Calculated properties

am-SiO2 with a surface OH concentration of 4.1 per nm², C atom (in C4H11O2Si; bonded to 3 H and C) of the adsorbed product of the step O-Si(nPr)(OMe)2* + H2O → O-Si(nPr)(OH)(OMe)* + MeOH (earlier: Si(nPr)(OMe)3 binds at O-H and loses OMe as MeOH), coverage 0.69 per nm² | r2SCAN ΔSCF on r2SCAN+rVV10 geometries (remark: not checked against measurements; one small patch, and a learned potential made the glass; the surface is metastable, as it has a lower form; the product may have lower forms) | core-level C 1s binding-energy shift (relative to C bonded to 3 H and C in gaseous Si(nPr)(OMe)3): -0.64 eV | initial-state part of the C 1s shift (relative to C bonded to 3 H and C in gaseous Si(nPr)(OMe)3): 0.06 eV | final-state (screening) part of the C 1s shift (relative to C bonded to 3 H and C in gaseous Si(nPr)(OMe)3): -0.70 eV
hydrogen at the Σ13 (431)[-111] symmetric tilt boundary of face-centered cubic Cu, one solute atom per 0.98 nm² | RPBE (remark: only its sign in r2SCAN was checked against measurements) | Rice-Wang change in work of separation per solute atom, solute at its most stable site on either fracture surface (negative if embrittling): -0.50 eV